DFT results

TiF4 adsorbed on the clean NiAl(110) surface, adsorbed without dissociation, 1.08/nm² by r2SCAN+rVV10 => deformation energy of the surface 0.42 eV, adsorbate strain energy (distortion/interaction analysis) 3.50 eV, interaction energy between the deformed adsorbate and the deformed surface -5.45 eV, nonlocal correlation contribution to the adsorption energy (dispersion) -0.35 eV, change in zero-point energy upon adsorption 0.01 eV, highest adsorbate harmonic frequency 713 cm⁻¹
amorphous gallium zinc oxide with an atomic Ga:Zn ratio of 1:2, Ga atom (neighbours O at 1.84, 1.85 and 1.91 Å; nearest metal Ga at 2.96 Å; 1.61 Å from the defect) with the most spin in its sphere at an O vacancy (charge +1; the missing O was bonded to 1 Ga and 3 Zn; nearest metals Ga at 1.6 Å, Zn at 2.3 Å, Zn at 2.4 Å, Zn at 2.5 Å and Ga at 3.5 Å) by r²SCAN (remark: not checked against measurements; a learned potential made the glass; this method's Ga and In couplings were 30 to 70% too small in two measured radicals; the isotropic part lacks core polarization; this form is never the stable one in HSE06) => A_iso(⁶⁹Ga) 1825 MHz, ⁶⁹Ga hyperfine tensor eigenvalue closest to zero 1754 MHz, intermediate-magnitude principal component of the gallium-69 hyperfine interaction 1756 MHz, ⁶⁹Ga hyperfine tensor eigenvalue of greatest magnitude 1965 MHz
two-atom system of uncharged H and Ni in free space, lowest state found, referenced to the free atoms by scalar-relativistic PBE0 (remark: not checked against measurements) => interatomic potential energy U(r) at r = 0.6 Å 30.04 eV, interatomic potential energy U(r) at r = 0.7 Å 16.01 eV, interatomic potential energy U(r) at r = 0.8 Å 8.087 eV, interatomic potential energy U(r) at r = 0.9 Å 3.381 eV, interatomic potential energy U(r) at r = 1 Å 0.546 eV, interatomic potential energy U(r) at r = 1.1 Å -1.140 eV
MoSi2, step along [1-10] on the (110) surface, C11b structure, unreconstructed, one layer high, from the vicinal (2 2 -1) surface with terraces 15.6 Å wide, third lowest-energy edge termination in PBEsol at midway chemical potentials, whose least coordinated atom is Mo with 5 neighbours, with 1 fewer Si atom per period than the crystal and its terraces would have by LDA on rescaled PBEsol geometries (remark: such dipoles came out smaller than the few measured ones) => step dipole moment per repeat unit (positive when it reduces the work function) 0.510 D
OH-terminated α-cristobalite SiO2(101), 4.9 single SiOH/nm², reaction O-H* + AlMe2Cl → O-AlMeCl* + CH4 (first ligand exchange), lateral cell area of 1.63 nm² by r2SCAN+rVV10 => Bader partial charge of the reacting oxygen atom at the transition state -1.58 e, Bader partial charge of the reacting hydrogen atom at the transition state 0.52 e, Bader partial charge of the reacting aluminum atom at the transition state 2.45 e, Bader partial charge of the reacting carbon atom at the transition state -0.72 e
pristine W(110), surface W atom (bonded to H and 10 W; level with the adsorbate-free surface's top heavy atom; one of 2 alike) beside the adsorbed product of the step SiH4 → SiH3* + H*, adsorbed at an areal density of 0.88/nm² by PBEsol ΔSCF on r2SCAN+rVV10 geometries (remark: its lab check passed, but had no case like this; the product may have lower forms) => W 4f7/2 core-level binding energy relative to EF (calibrated against one experimental peak) 31.23 eV, W 4f7/2 chemical shift referenced to the substrate's own W 4f7/2 line -0.16 eV
O vacancy with added H near the amorphous HfO2/amorphous In3GaZn2O8 interface, z = 2.0 Å into amorphous HfO2, with z = 0 at interface 1 by HSE (remark: one site in one model) => net spin polarization N↑ − N↓ in charge state +1 0.00 μ_B, nearest-neighbour distance of the H atom (H–Zn), q = +1 1.738 angstrom, IAO charge of the H atom, charge state +1 -0.42 e
a-InGaZnO (In:Ga:Zn = 3:1:2), O atom (neighbours Zn at 1.97 Å (which has 4 O), Zn at 2.02 Å (4 O), In at 2.08 Å (5 O), Zn at 2.10 Å (5 O); 2.47 Å from the defect) at an O vacancy (charge +2; the missing O was bonded to 2 In and 2 Zn; nearest metals Zn at 2.1 Å, In at 2.4 Å, In at 2.5 Å, Zn at 2.5 Å and In at 3.2 Å) by r2SCAN ΔSCF (remark: not checked against measurements; a learned potential made the glass; without the cell's charged background, about 0.2 eV higher per unit of positive charge) => ΔBE(O 1s) relative to the O mean in the defect-free film 0.44 eV
elemental silicon (Si), substitutional Ni atom (Ni_Si), most stable geometry for each charge state by DD-r2SCAN => min eig(Pij), elastic dipole tensor, q = +1, EF − E_VBM = 0 (positive for expansion) -7.3 eV, second-largest principal value of the elastic dipole tensor Pij at q = +1 with the Fermi level at the valence band edge (positive sign for expansion) -6.4 eV, most positive principal value of the elastic dipole tensor for charge state +1, Fermi level pinned at the VBM (positive for an expansive defect) 1.3 eV
interstitial H near the Si4O5N2/Si(001) interface, Δz = 0.9 Å into Si from interface 2, 1 N bonded in the +1 state, 1 Si in the -1 state by HISS (remark: one site in one model; one charge is only metastable; the same calculation in HSE06 missed its lab check) => thermodynamic transition level ε(+1/0) relative to the Si valence band maximum 1.52 eV
gas-phase reaction HfBr(NMe2)3 → HfBr(NMe2)2 + NMe2 by a collision-limit estimate on ωB97M-V//PBE0-D3(BJ) (remark: not checked against measurements) => log10 of an upper bound on the high-pressure rate constant in s⁻¹ at 200 °C -24.1, log10 of an upper bound on the high-pressure rate constant in s⁻¹ at 300 °C -16.3, log10 of an upper bound on the high-pressure rate constant in s⁻¹ at 400 °C -10.8
Si-doped SnO2 (P42/mnm, 3.12% of Sn sites substituted, 8.6×10²⁰ cm⁻³), neutral dopants in a periodic supercell, undoped r2SCAN lattice parameters, without SOC by HSE06 on r2SCAN geometries (remark: this method missed its lab check) => calculated doping-induced band gap change between the host-like band edges -0.165 eV
gas-phase reaction Ir(Me-amd)(CO)2 → Ir(CO)2 + Me-amd, Me-amd: N,N'-dimethylacetamidinato by PBE0-D3(BJ) (remark: not checked against measurements; spin-orbit coupling is treated only roughly) => BDE at 298 K 411.2 kJ mol⁻¹, entropy of reaction at 298 K and 1 bar 178 J/(mol K)
pristine Ru(0001), surface Ru atom (bonded to 2 H and 9 Ru; level with the adsorbate-free surface's top heavy atom) beside the adsorbed product of the step SiH2Cl* → SiH2* + Cl* (earlier: SiH2Cl2 dissociates at its bond to Cl), adsorbed at an areal density of 0.99/nm² by r2SCAN on r2SCAN+rVV10 geometries (remark: two H had left the Si atom beforehand, which the equation doesn't show; the product may have lower forms) => Q_Bader of Ru (ground state) 0.10 e, Bader charge of Ru with the core hole (hole charge included) -0.20 e
gas-phase reaction SnH3(iBu) → SnH4 + Me2C=CH2 by PBE0-D3(BJ) (remark: not checked against measurements) => ΔH(298 K) of reaction 93.0 kJ mol⁻¹, entropy of reaction at 298 K and 1 bar 134 J/(mol K)
the gas-phase dissociative ionization e⁻ + RhCp(PF3) → Rh(PF3)⁺ + Cp + 2 e⁻ by ωB97M-V//ωB97X-D3(BJ) (remark: not checked against measurements; a ground state's spin is unsure) => 0 K thermochemical threshold energy 10.54 eV
Si2CN4 in Aea2, Mg on Si's site by HSE (remark: this charge state isn't settled) => nearest-neighbour Mg–N distance, charge state -1 1.94 angstrom, Δr(Mg) from the lattice site, q = -1 0.36 angstrom, nearest-neighbour Mg–N distance, charge state -2 1.97 angstrom, Δr(Mg) from the lattice site, q = -2 0.27 angstrom
gaseous Ti(NEt2), name: (diethylamido)titanium by binary-encounter-Bethe (BEB) theory on Hartree-Fock orbitals with an ωB97M-V threshold (remark: not checked against measurements; its ionization threshold is unsure; Hartree-Fock's electronic state may differ from DFT's; a ground state's spin is unsure) => electron-impact ionisation rate coefficient for Maxwellian electrons at kT = 2 eV 2.6e-15 m³/s, electron-impact ionisation rate coefficient for Maxwellian electrons at kT = 3 eV 1e-14 m³/s, electron-impact ionisation rate coefficient for Maxwellian electrons at kT = 5 eV 4e-14 m³/s, electron-impact ionisation rate coefficient for Maxwellian electrons at kT = 10 eV 1.5e-13 m³/s
Al3Ni in Pnma, 0.2 atomic percent excess nickel by PBEsol + dilute-defect thermodynamics (remark: the same calculation in r2SCAN missed its lab check on diffusion in compounds) => apparent activation energy for diffusion parallel to c by the Al vacancy mechanism at 300 °C, formation and migration energies combined 1.67 eV, effective activation energy of Al interstitial diffusion along the c axis at 300 °C (formation + migration) 2.99 eV, effective activation energy of Ni interstitial diffusion along the c axis at 300 °C (formation + migration) 1.72 eV
a-InGaZnO (In:Ga:Zn = 1:1:4), Zn atom (bonded to 4 O; to 5 O without the defect; 2.69 Å from the defect) at interstitial H (charge +1; as a hydroxyl; nearest metals Ga at 2.5 Å, Zn at 2.5 Å, Zn at 2.6 Å, Zn at 2.7 Å and In at 2.8 Å) by r²SCAN (remark: not checked against measurements; a learned potential made the glass; without the cell's charged background, about 0.2 eV higher per unit of positive charge; with the core hole its sign may differ) => Zn 1s BE shift (initial state only) vs. mean Zn BE of the defect-free film 0.33 eV, defect-induced initial-state shift in the Zn 1s binding energy of the same atom 0.03 eV
c-boron nitride, Zn interstitial (Zn_i), q = +2, defect density 1×10²⁰ cm⁻³, without phonon-carrier scattering by PBEsol (partly with r2SCAN force constants) + T-matrix and Boltzmann transport (remark: the same calculation in r2SCAN missed its lab check on dopants that give free carriers; the defect's scattering is probably a little low; from a small supercell, whose images affect the defect strongly) => phonon thermal conductivity kph at 300 K for a Casimir length of 20 nm 50.3 W/m-K, phonon thermal conductivity kph at 300 K for a Casimir length of 100 nm 107 W/m-K, phonon thermal conductivity kph at 300 K for a Casimir length of 1000 nm 167 W/m-K
the reaction Mo(NH)F* → MoNF* + H* on Mo/N-terminated β-Mo2N(001) by RPBE//rev-vdW-DF2 (remark: this method puts whole depositions too far uphill) => reaction energy with each species adsorbed separately 0.11 eV
bare Mo(110) surface, reaction Mo(CO)6 → Mo(CO)5* + CO* at a full inhibitor layer of benzotriazole (bound by benzotriazole → C6H5N3*; 2.0 per nm²), in-plane cell area 1.54 nm², pressure of the gas 10 Pa by transition-state theory on r2SCAN+rVV10 (remark: not checked against measurements; a higher saddle may lie on the way; from a constrained structure, not a true saddle; the inhibitors move aside, over an unknown barrier; the product can fall back, so it assumes a further step that takes 1 s; with estimated vibrations) => log10 of the site-normalized net reaction rate in s⁻¹ at 150 °C, with competing channels neglected 4.2, log10 of the site-normalized net reaction rate in s⁻¹ at 250 °C, with competing channels neglected 4.1, log10 of the site-normalized net reaction rate in s⁻¹ at 350 °C, with competing channels neglected 1.8
third transition state of the Ge-O cleavage reaction in the aqueous etching of GeO2 by HF (modeled with the GeCl2(OH)-OGeH3 cluster), 3 further explicit waters, etchant at 1 mol/L, associative path; at this point: Ge-O breaks by B3LYP-D4/C-PCM (remark: the vibrations don't confirm a saddle) => Ge–O_LG distance (LG: leaving group) 3.445 angstrom, magnitude of the imaginary vibrational frequency 7 cm⁻¹
amorphous SiOₓ with x = 1.75 (modelled as Si40O70), reaction Si-Si + HF → Si-F + H-Si of one molecule with one Si-Si bond, at one 2.37 Å bond picked for a low transition state, with the attacked Si bonded to 3 O and 1 Si, and the leaving Si to 3 O and 1 Si at angles of 107°, 110° and 112° to the bond by rev-vdW-DF2 on r2SCAN+rVV10 geometries (remark: barely checked against measurements; the glass is a bond-switching model; other bonds change too; probably about 0.2 eV too low, to judge by coupled cluster on molecules; the highest of 2 saddles; a higher saddle may lie on the way) => ΔE‡ (relative to the separated gas molecule and glass) 1.10 eV, barrier to reaction from the molecule's energetically most favourable state beside the bond 1.50 eV
gas-phase reaction Ti(OEt)4 → TiH(OEt)3 + MeCHO by transition-state theory on ωB97M(2)//PBE0-D3(BJ) (remark: not checked against measurements; the saddle lies below the separated products) => decadic logarithm of k∞ in s⁻¹ at a temperature of 200 °C -9.9, decadic logarithm of k∞ in s⁻¹ at a temperature of 300 °C -5.9, decadic logarithm of k∞ in s⁻¹ at a temperature of 400 °C -3.0
H2SO4-mediated Zr–O bond scission in the ZrO2 model cluster Zr(OH)3-OZr(OH)3 in water, reactants plus 3 explicit H2O, preformed etchant complex conc. 1 M, incoming group attaches to the metal first by PBE0-D3(BJ)/SMD//B3LYP-D4 (remark: this method missed its lab check; in ωB97M-V/SMD it lies below a neighboring minimum, so is no barrier from that side; includes the metal's uptake of water; the metal may hold too few waters; forms with a further bridge, which can be much lower, were left out) => ΔG of TS2 vs. separated reactants (H transfer, 25 °C) -102.3 kJ mol⁻¹
fluorinated α-Al2O3(0001), with 15.3 F per nm², top Al atom (originally bonded to 3 O and 3 F) carrying 3 I (the surface has 3 F fewer), 1.37 nm² cell by r2SCAN+rVV10 => q_Bader(Al) 2.30 e, combined Bader charge of the ligands -2.16 e, Al atom outward displacement 2.86 angstrom, shortest Al-surface bond distance, d_min 1.90 angstrom, CN of Al to the surface (remaining bonds, excluding ligands) 1
carbon (C) in P6_3/mmc, layered graphitic form, fully relaxed shear deformation on the (0001)[1-100] slip system by rev-vdW-DF2 (remark: not checked against measurements; so low a stress is rough, and there may be a later peak) => γ_eng at τ_peak 6.6 %
amorphous form of InGaZnO4, Ga atom (bonded to 5 O; 3.18 Å from the defect) at interstitial H (charge -1; as H on metal; nearest metals Ga at 1.6 Å, Zn at 2.9 Å, Ga at 3.2 Å, In at 3.2 Å and Ga at 3.3 Å) by r²SCAN (remark: such values missed their lab check; a learned potential made the glass; usually not the lowest form at this charge) => ⁷¹Ga NMR quadrupolar coupling parameter C_Q -20.1 MHz, electric field gradient asymmetry parameter 0.84
LaPdCd in P-62m, r²SCAN geometry by HSE06 + Boltzmann transport with a constant mean free path (remark: the same calculation in r2SCAN missed its lab check) => ordinary RH at 295 K (H ∥ a, low-field limit, negative if electron-like) -0.377 ×10⁻¹⁰ m³/C, initial slope dρ_H/dB of the ordinary Hall resistivity at 295 K for B ∥ c (negative if electron-like) -3.26 ×10⁻¹⁰ m³/C, orientationally averaged weak-field ordinary Hall coefficient at 295 K -1.34 ×10⁻¹⁰ m³/C
β-Si3N4 in P63/m, Zn on Si's site, net spin 1 μB at charge +1 and 2 μB at charge 0 by r²SCAN (remark: the spin is unsure; a lower electronic state was found; one charge would lose its carrier to a band; from an extrapolated curve; such values missed their lab check) => Franck–Condon shift dFC in charge state +1, from the geometry of charge state 0 4.94 eV